{"formula": "WPb2O5", "sg": "C2/c", "xc": "HSE12", "electron effective mass [electron masses]": 0.53}
{"formula": "Pb2ZnMgBr8", "sg": "C2/m", "xc": "HSE06+D3(BJ)", "electron effective mass [electron masses]": 0.56}
{"formula": "CsSrInBr6", "sg": "P312", "xc": "optB88-vdW", "remark": "doubtful: it relaxed to a cell whose proportions differ from the given one's by over 8%", "electron effective mass [electron masses]": 0.63}
{"formula": "PbIn2MgCl6", "sg": "R3", "xc": "TASK", "electron effective mass [electron masses]": 1.37}
{"formula": "ZrCaH6", "sg": "Fm-3m", "xc": "r²SCAN", "electron effective mass [electron masses]": 1.25}
{"formula": "Bi3SbS4Te2", "sg": "Cm", "xc": "GAM", "electron effective mass [electron masses]": 0.24}
{"formula": "Al4As2PSb", "sg": "I-4", "xc": "MS1", "electron effective mass [electron masses]": 0.30}
{"formula": "InSbS3", "sg": "C2/m", "xc": "LDA", "electron effective mass [electron masses]": 0.45}